HSE06 hybrid DFT run on silicon, substitutional iron impurity (Fe_Si), charge -1, spin 5/2, about Td symmetry, nucleus: Si with 4 Si at 2.35 to 2.36 Å, 7.7 Å from the atom with the most spin, mean of 12 alike (remark: the isotropic part lacks core polarization) finished: ²⁹Si HFC A_xx (principal value of smallest magnitude) = -0.74 MHz, ²⁹Si hyperfine parameter A_2 (principal values ordered by magnitude) = -0.79 MHz, largest-magnitude principal value of the ²⁹Si hyperfine tensor = -1.37 MHz
HSE06 hybrid DFT run on 4H-silicon carbide (P6_3mc), oxygen interstitial defect adjacent to nitrogen replacing carbon (O_i–N_C), 4H polytype, charge 0, spin 1/2, on the quasi-cubic site of C, about Cs symmetry, nucleus: Si with 1 O at 1.62 Å, 2 C at 1.85 Å and 1 N at 1.95 Å, with the most spin (remark: this charge is never the stable one; the isotropic part lacks core polarization) finished: ²⁹Si HFC A_xx (principal value of smallest magnitude) = -243 MHz, ²⁹Si hyperfine parameter A_2 (principal values ordered by magnitude) = -244 MHz, largest-magnitude principal value of the ²⁹Si hyperfine tensor = -335 MHz